With r²SCAN, we obtain for Au7As (Fm-3m) a gold 5d density of states at the Fermi energy per eV per gold atom of 0.089, an arsenic 4s density of states at the Fermi energy per eV per arsenic atom of 0.039 and an arsenic 4p density of states at the Fermi energy per eV per arsenic atom of 0.61.
Calculations on Sr6InRu2O12 (C2/m) with r²SCAN yield a g(EF) of 0.22 per eV per atom.
Calculations on UTcC2 (Pnma) with r²SCAN yield an intraband plasma frequency of 1.81 eV, a square root of the mean-square Fermi velocity of 1.81 ×10⁵ m/s, a ρλ of 30.9 ×10⁻¹⁶ Ω m², a min. plasma freq. of 1.76 eV, a highest plasma frequency ωp in any direction of 1.83 eV and an electrical resistivity times electron mean free path (ρ·λ) for transport along the best axis of 30.1 ×10⁻¹⁶ Ω m².
With r²SCAN, we obtain for CrIrPt2 (P4/mmm) a chromium 3d density of states at the Fermi energy per eV per chromium atom of 1.23, an iridium 5d density of states at the Fermi energy per eV per iridium atom of 1.09 and a platinum 5d density of states at the Fermi energy per eV per platinum atom of 0.85.
Calculations on Ta4NiGe (I422) with r²SCAN yield an imaginary part of the interband dielectric function at 0.5 eV of 61, an imaginary part of the interband dielectric function at 0.75 eV of 66, an imaginary part of the interband dielectric function at 1 eV of 44, an imaginary part of the interband dielectric function at 1.25 eV of 34, an imaginary part of the interband dielectric function at 1.5 eV of 26 and an imaginary part of the interband dielectric function at 2 eV of 18.
With r²SCAN, we obtain for Fe3Ir (P4/mmm) an E_form of -0.1 eV atom⁻¹.
Calculations on Ba2NdUO6 (C2/m) with HSE06 (remark: 4f levels left out) yield a theoretical E_gap of 3.9 eV.
With r²SCAN, we obtain for Ni8ZnSi2 (C2/m) an imaginary part of the interband dielectric function at 3 eV of 8.8 and an imaginary part of the interband dielectric function at 5 eV of 7.2.
Calculations on Cs2NbSeS2 (C2/m) with HSE06 yield a theoretical minimum direct band gap of 2.07 eV and a theoretical electronic band gap Eg with SOC included of 1.82 eV.
Calculations on Ag2Au5Al2 (C2/m) with r²SCAN yield a bare intraband plasma frequency ħω_p of 6.63 eV, a lowest unscreened intraband plasma energy over electric-field directions of 5.40 eV, a plasmonic quality factor −ε1/ε2 at 633 nm of 1.2, a solar absorptance αs (opaque) of 23 %, a visible light transmission (VLT) through a 10 nm film of 28 % and a bandwidth of hyperbolic dispersion of 0.00 eV.
Calculations on CoSc2RhTe2 (Pm) with r²SCAN yield a mean Bader atomic volume of cobalt of 16.0 Å^3, a mean Bader atomic volume of scandium of 11.3 Å^3, a mean Bader atomic volume of rhodium of 21.3 Å^3 and a mean Bader atomic volume of tellurium of 28.4 Å^3.
With r²SCAN, we obtain for Tm2NiAs2 (P63/mmc) a mean net atomic charge of Tm from Bader analysis of 1.72 e, a mean net atomic charge of Ni from Bader analysis of -0.46 e and a mean net atomic charge of As from Bader analysis of -1.49 e.
With r²SCAN, we obtain for Y3Ni8Sn (R3m) a mean Bader atomic volume of yttrium of 14.1 Å^3, a mean Bader atomic volume of nickel of 14.3 Å^3 and a mean Bader atomic volume of tin of 19.9 Å^3.
Calculations on C12H16Cl4CuN2 (C2/c) with r²SCAN+rVV10 shifted to the HSE06 gap yield a direct absorption edge (α = 1 μm⁻¹) of 3.00 eV, a theoretical absorption threshold measured from the band-gap energy of 0.00 eV, a direct absorption edge (α = 10 μm⁻¹) of 3.93 eV, an optical absorption coefficient for vertical transitions at a wavelength of 589 nm of 0.00 per μm and an ideal solar cell efficiency for a 0.5 μm thick absorber with direct absorption only of 2.4 %.
Calculations on Tb6IrBr10 (P-1) with r²SCAN+rVV10 shifted to the HSE06 gap yield an index of refraction at 6° to the a-axis for a wavelength of 589 nm of 2.16, a principal refractive index at 589 nm approximately along b* of 2.51 and a principal refractive index at 589 nm (axis inclined 12° to c) of 2.61.
Calculations on Rb3NaCe2Te6 (C2/m) with r²SCAN+rVV10 shifted to the HSE06 gap yield a refractive index na at 589 nm of 2.64, a refractive index along the b axis at 589 nm of 2.68 and a refractive index at 589 nm normal to the ab plane of 2.73.
Calculations on CsNa(NH2)2 (P3221) with r²SCAN yield an electric field gradient Vzz at Cs of 7.63 ×10²¹ V/m², a Cs quadrupolar asymmetry parameter ηQ of 0.57, an abs(CQ) for Cs of 0.633 MHz, a highest nuclear quadrupole resonance frequency of cesium of 0.131 MHz, an electric field gradient Vzz at Na of 1.49 ×10²¹ V/m² and a Na quadrupolar asymmetry parameter ηQ of 0.32.
With r²SCAN, we obtain for CaYMg2Au4 (R-3m) a mean Bader atomic volume of calcium of 12.5 Å^3, a mean Bader atomic volume of yttrium of 14.4 Å^3, a mean Bader atomic volume of magnesium of 6.8 Å^3 and a mean Bader atomic volume of gold of 31.1 Å^3.
Calculations on La2In3Sn3 (Pmmm) with r²SCAN yield an imaginary part of the interband dielectric function at 0.5 eV of 106, an imaginary part of the interband dielectric function at 0.75 eV of 67, an imaginary part of the interband dielectric function at 1 eV of 43, an imaginary part of the interband dielectric function at 1.25 eV of 34, an imaginary part of the interband dielectric function at 1.5 eV of 30 and an imaginary part of the interband dielectric function at 2 eV of 19.
Calculations on C15H11ClO2 (P-1) with r²SCAN+rVV10 yield a pressure derivative of the band gap of -90.6 meV/GPa, a theoretical ∂Eg/∂(ln V) of 1.19 eV, a theoretical V(∂Eg^dir/∂V) of 1.00 eV and a bulk modulus B of 13.2 GPa.
Calculations on La2Pd4AgGa3 (P-4m2) with r²SCAN yield an E_form of -0.8 eV atom⁻¹.
Calculations on Ni2InGa5 (Immm) with r²SCAN yield a volume per atom of 16 Å^3/atom.
Calculations on Ca3MgSi2O8 (C2/c) with HSE06 yield a theoretical E_gap of 6.8 eV.
Calculations on BaLa2S4 (Pnma) with HSE06 yield a theoretical minimum direct band gap of 2.73 eV and a theoretical electronic band gap Eg with SOC included of 2.71 eV.
Calculations on CaNi4P2 (R-3m) with r²SCAN yield an intraband plasma frequency of 4.57 eV, a square root of the mean-square Fermi velocity of 4.58 ×10⁵ m/s, a ρλ of 11.9 ×10⁻¹⁶ Ω m², a min. plasma freq. of 1.44 eV, a highest plasma frequency ωp in any direction of 5.50 eV and an electrical resistivity times electron mean free path (ρ·λ) for transport along the best axis of 8.42 ×10⁻¹⁶ Ω m².
With r²SCAN, we obtain for Ag2Cr3TaS8 (Pmna) an E_form of -0.9 eV atom⁻¹.
Calculations on BaAu11Ge (C2/m) with r²SCAN yield a g(EF) of 0.25 per eV per atom.
Calculations on Ag5SbSe4 (Immm) with r²SCAN yield an E_form of -0.1 eV atom⁻¹.
With r²SCAN, we obtain for La2Bi2OS4F (P-4m2) a La 5d orbital occupancy per atom of 1.2, an occupied La 5d band centre relative to EF of -4.97 eV, a La 4f orbital occupancy per atom of 0.2, an occupied La 4f band centre relative to EF of -4.13 eV, a Bi 6s orbital occupancy per atom of 1.9 and an occupied Bi 6s band centre relative to EF of -11.48 eV.
With r²SCAN, we obtain for Y3Ag4Ge2Si2 (Immm) a shortest Ge–Ge distance of 2.60 Å, a minimum silver–silicon bond distance d_min of 2.62 Å and a minimum yttrium–germanium bond distance d_min of 3.08 Å.
With r²SCAN, we obtain for Ti5In2Al (I4/mmm) a volume per atom of 18 Å^3/atom.
Calculations on LiTl2PaS4 (P2/m) with r²SCAN+rVV10 yield an E_form of -1.3 eV atom⁻¹.